Simulation summary

DFT (r2SCAN) run on W3Mo4 (space group #139) finished: volume = 15.7 Å³/atom
r2SCAN+rVV10 run on CdGa4Sb4S (space group #160) finished: magnetic moment = 0.00 μB/atom
DFT (r2SCAN) run on Co2ZnSi (space group #225), (331) surface plane finished: work function = 4.56 eV
Meep, on r2SCAN+rVV10 with the gap of HSE06 run on LaZnSbO (space group #129) finished: wire-grid extinction ratio at 193 nm = 17.3 dB, wire-grid transmittance at 193 nm = 28 %
DFT (r2SCAN) run on Zr3SiO8 (space group P-43m) finished: magnetic moment = 0.00 μB/atom
DFT (r2SCAN) run on NiSn (space group #194) finished: mean linear thermal expansion at 300 K in the full quasi-harmonic approximation by r2SCAN = 12.2 10⁻⁶/K, share of the positive part of the expansion at 300 K that modes with a negative Grüneisen parameter cancel, by r2SCAN = 0.00 %
DFT (r2SCAN) run on Ti4ON3 (space group #221) finished: resistivity at 300 K of a square wire 8 nm wide in r2SCAN, with any correction for spin-orbit coupling = 32.2 μΩ cm, Drude lifetime of the electrons at 300 K in r2SCAN, with any correction for spin-orbit coupling = 3.1 fs, phonon-limited resistivity at 77 K by Ziman's formula in r2SCAN, with any correction for spin-orbit coupling = 3.14 μΩ cm, plasma energy in r2SCAN, with any correction for spin-orbit coupling = 7.65 eV, rise of the phonon-limited resistivity with temperature at 300 K in r2SCAN, with any correction for spin-orbit coupling = 0.395 % per K, ratio of the highest to the lowest resistivity by direction in r2SCAN, with any correction for spin-orbit coupling = 1.00
DFT (r2SCAN) run on ordered AgIn0.5Ga0.5O2 (space group #166) finished: magnetic moment = 0.00 μB/atom